Task: estimate the r2SCAN on HSE06 geometries result for Sn on Si's site next to interstitial N in diamond cubic Si (space group Fd-3m) (charge 0, spin 1/2, about Cs symmetry, nucleus: Si with 4 Si at 2.29 to 2.36 Å, 2.29 Å from the atom with the most spin, mean of 2 alike) (remark: sensitive to the k-mesh; the isotropic part lacks core polarization).
Answer: ²⁹Si Fermi contact term -14.0 MHz and anisotropic ²⁹Si hyperfine constant b (A∥ = a + 2b) -1.06 MHz

Q: What does r2SCAN on HSE06 geometries give for an interstitial nitrogen atom in 4H-silicon carbide (4H polytype, charge 0, spin 1/2, about Cs symmetry, nucleus: Si with 4 C at 1.87 to 1.89 Å, 3.09 Å from the atom with the most spin) (remark: the isotropic part lacks core polarization)?
A: The ²⁹Si Fermi contact term is -8.54 MHz and the anisotropic ²⁹Si hyperfine constant b (A∥ = a + 2b) is -0.72 MHz.